Simulation summary

| Formula | Space group | System | Functional | Remark | Surface energy [J/m²] |
|---|---|---|---|---|---|
| Zr2Au | I4/mmm | (100) surface, 8.3 Å film | WC | doubtful: it includes the strain energy of another functional's geometry | 2.0 |
| ZrTi2 | P6/mmm | (10-10) surface, 12.1 Å film | EAM (force field) | - | 1.4 |